Within DFT (PBEsol), Ta3FeRh2 in P4/mmm (on the lattice of Hf3FeRh2) is found to have a min. optical phonon freq. at Γ (imag. as negative) of 52.87 cm-1.